DFT results

Task: estimate the r²SCAN with semicore states result for a Zn atom (bonded to 4 O at 1.89 to 2.05 Å) in amorphous indium gallium zinc oxide with an atomic ratio of In:Ga:Zn = 2:2:1 (quenched sample no. 2, free of defects) (remark: such values missed their lab check; a learned potential made the glass).
Answer: quadrupole coupling C_Q of ⁶⁷Zn -18.2 MHz

Task: estimate the r²SCAN+rVV10 result for the reaction [C4H10O3P]* + Ru(tmm)(CO)3 → [C4H10O3P]Ru(tmm)(CO)2* + CO (Ru(tmm)(CO)3 = tricarbonyl(trimethylenemethane)ruthenium) at a full inhibitor layer of butylphosphonic acid (bound by BuPO3H2 → PC4H10O3* + ½ H2; 5.4 per nm²) on Cu(111) (clean surface) (slab cell with a surface area of 1.48 nm²) (remark: not checked against measurements; from a constrained structure, not a true saddle).
Answer: transition-state energy (relative to the separated reactants) 5.45 eV and activation barrier (from the adsorbed state) 5.83 eV

Task: estimate the HSE06 on r²SCAN geometries result for an O atom (bonded to 2 In and 2 Zn; 3.99 Å from the defect) at interstitial H (charge +1; as a hydroxyl; nearest metals Ga at 2.4 Å, Zn at 2.5 Å, Ga at 3.2 Å, In at 3.3 Å and In at 3.6 Å) in amorphous indium gallium zinc oxide with an atomic ratio of In:Ga:Zn = 1:1:2 (remark: such values missed their lab check; a learned potential made the glass).
Answer: quadrupole coupling C_Q of ¹⁷O 2.39 MHz

Q: What does rev-vdW-DF2 give for the reaction TiCp(NH)Cl* → TiCp(NH)* + Cl* on N/Ti-terminated TiN(100) (remark: this method puts whole depositions too far uphill)?
A: The reaction energy (each species adsorbed separately) is 0.87 eV.

Q: What does r²SCAN+rVV10 give for an unsupported (001) nanosheet comprising 6 cationic layers of orthorhombic Pca21-HfO2 (polar axis: c, cell: 1x2 (52 Å²), adsorbates per cell: 2 each of OH⁻ (positive face) and H⁺ (negative face), dopants per cell: 1 Mg on Hf sites (middle layers), O vacancies per cell: 1) (remark: not checked against measurements; the doped film is only metastable)?
A: The mean effective coordination number of Mg is 5.6, the mean bond length of Mg is 2.097 Å, the mean Bader charge of Mg is 1.70 e, the shortest distance from Mg to O vacancy is 4.47 Å and the mean change in the bond vectors far from the dopants is 0.06 Å.

Task: estimate the RPBE//rev-vdW-DF2 result for the reaction SiI2* → SiI* + I* on Si-terminated TaSi2(10-12).
Answer: activation barrier from the adsorbed reactant 0.02 eV and energy of the transition state relative to the gas-phase reactant -1.32 eV

Task: estimate the a collision-limit estimate on ωB97M(2)//PBE0-D3(BJ) with Lindemann falloff result for the gas-phase reaction Al(C2H5)2(hfac) → Al(C2H5)(hfac) + C2H5 (hfac: hexafluoroacetylacetonate) (remark: not checked against measurements).
Answer: log10 of an upper bound on the rate constant in s⁻¹ (300 °C, in 100 Pa of N2) -2.0

Task: estimate the scalar-relativistic LDA result for the isolated neutral Cu–Os diatomic system (pair energy minus the sum of the isolated-atom energies, lowest state found) (remark: not checked against measurements; lacks spin-orbit coupling, which matters here).
Answer: interaction energy (1.6 Å apart) 5.772 eV, interaction energy (1.8 Å apart) 0.043 eV, interaction energy (2 Å apart) -2.138 eV and interaction energy (2.2 Å apart) -2.748 eV

Q: What does ωB97X-D3(BJ) give for gaseous [(CuCl)2]⁻ (doublet, rearranged, anion of: copper monochloride dimer)?
A: The lowest Hirshfeld spin population on one Cl atom is 0.01 and the highest Hirshfeld spin population on one Cl atom is 0.07.

Task: estimate the HSE06 on r²SCAN geometries result for the recoil ejection of Br from the surface of H/Si(111) (initially one H atop each surface Si) with 7.8 × 10¹⁴ cm⁻² of the H replaced by Br (Br knocked outward at 0° to the surface normal, no atom higher, 1 Br-Si bond to the substrate, 1.15 nm² supercell at 0 K) (remark: the same calculation in r2SCAN missed its lab check on differences between elements' cohesive energies).
Answer: frozen-atom removal energy (to take neutral Br far away with every atom frozen) 3.33 eV

Task: estimate the rev-vdW-DF2 result for SiH3CH3 adsorbed on the Ni/Si-terminated NiSi(111) surface.
Answer: C-H bond length within the adsorbate 1.10 Å, C-Si bond length within the adsorbate 1.87 Å and longest Si-H bond length within the adsorbate 1.54 Å

Q: What does PBE0-D3(BJ) give for the gas-phase reaction V(NEtMe)4 + H2O → V(NEtMe)3(OH) + HNEtMe (remark: not checked against measurements; the barrier from the reactants' complex may be much higher)?
A: The activation enthalpy at 298 K (one step, from separated reactants) is 12.0 kJ/mol and the activation entropy at 298 K and 1 bar (one step, from separated reactants) is -189 J/(mol K).